DFT results

At the LAK level, Zr3CN2 (space group P-6m2) (remark: doubtful: it includes the strain energy of another functional's geometry) shows a ΔH<sub>f</sub> of -1.44 eV/atom.

At the PET-OMat-S (machine-learned potential) level, TiMnPdCd (space group Pmmm) (remark: doubtful: it relaxed to a cell whose proportions differ from the given one's by over 8%) shows a ΔH<sub>f</sub> of -0.13 eV/atom.

According to AM05, monoclinic Cu<sub>2</sub>SnSeS<sub>2</sub> (space group Cc) (remark: doubtful: it includes the strain energy of another functional's geometry) has a ΔH<sub>f</sub> of -0.29 eV/atom.

According to LDA, triclinic C<sub>18</sub>H<sub>12</sub>AgS<sub>12</sub> (space group P-1) (remark: doubtful: it includes the strain energy of another functional's geometry) has a ΔH<sub>f</sub> of 0.09 eV/atom.

At the r²SCAN level, tetragonal TaTiSi (space group P4/nmm) shows a ΔH<sub>f</sub> of -0.55 eV/atom.

According to AM05, hexagonal Au<sub>3</sub>Ge (space group P6<sub>3</sub>/mmc) (remark: doubtful: it includes the strain energy of another functional's geometry) has a ΔH<sub>f</sub> of 0.08 eV/atom.

According to PBEsol, tetragonal LaPt<sub>2</sub>Ni (space group P4/mmm) has a ΔH<sub>f</sub> of -0.60 eV/atom.

At the HSE06 level, HfTi2N (space group Cmmm) (remark: doubtful: it includes the strain energy of another functional's geometry) shows a ΔH<sub>f</sub> of -1.12 eV/atom.

At the MS-B86bl level, TiMn4In (space group F-43m) (remark: doubtful) shows a ΔH<sub>f</sub> of 0.08 eV/atom.

According to r²SCAN, trigonal RuW<sub>3</sub>C<sub>2</sub>N<sub>2</sub> (space group P3m1) has a ΔH<sub>f</sub> of 0.00 eV/atom.

At the PBEsol level, cubic Ba<sub>2</sub>RuHgO<sub>6</sub> (space group Fm-3m) shows a ΔH<sub>f</sub> of -1.63 eV/atom.

According to rSCAN, monoclinic Sc<sub>2</sub>In<sub>2</sub>P<sub>3</sub>F<sub>3</sub> (space group C2) (remark: doubtful: it includes the strain energy of another functional's geometry) has a ΔH<sub>f</sub> of -1.90 eV/atom.

At the rVV10 level, Hf3S4Te2 (space group C2/m) shows a ΔH<sub>f</sub> of -1.35 eV/atom.

According to PBEsol+D3, trigonal SrCaNI (space group P-3m1) (P3m1 ordering, 50% unlike pairs) (remark: doubtful: it includes the strain energy of another functional's geometry) has a ΔH<sub>f</sub> of -1.61 eV/atom.

According to r2SCAN+SOC, ScRhGa (space group Pnma) has a ΔH<sub>f</sub> of -0.94 eV/atom.

At the r2SCAN+D3(BJ) level, tetragonal Sc<sub>2</sub>OS<sub>2</sub> (space group P4/nmm) shows a ΔH<sub>f</sub> of -2.74 eV/atom.

According to LAK, BeZrIrAl (space group P-43m) has a ΔH<sub>f</sub> of -0.58 eV/atom.

At the SOGGA level, PtAg3 (space group P63/mmc) (started as Cmcm) shows a ΔH<sub>f</sub> of 0.21 eV/atom.

At the OFR2 level, tetragonal Hf<sub>4</sub>WC<sub>2</sub>N<sub>3</sub> (space group I4mm) shows a ΔH<sub>f</sub> of -1.39 eV/atom.

At the rSCAN level, tetragonal ordered IrGe<sub>0.5</sub>Si<sub>0.5</sub> (space group P4/nmm) (remark: doubtful: it includes the strain energy of another functional's geometry) shows a ΔH<sub>f</sub> of -0.26 eV/atom.

According to r2SCAN+rVV10, orthorhombic Pt<sub>10</sub>PbSi (space group Pmmm) has a ΔH<sub>f</sub> of -0.12 eV/atom.

According to PBEsol, GePb6C6Sn (space group R3m) has a ΔH<sub>f</sub> of 1.26 eV/atom.

At the r2SCAN+rVV10 level, orthorhombic HfSnSe<sub>4</sub> (space group Imm2) shows a ΔH<sub>f</sub> of -0.90 eV/atom.

According to PBEsol, tetragonal Mn<sub>2</sub>FePtNi<sub>2</sub> (space group P4mm) has a ΔH<sub>f</sub> of -0.03 eV/atom.